Computed values

Ta5Nb3N6 (space group C2/m) / PET-OMat-S (machine-learned potential) / E_form -0.96 eV atom⁻¹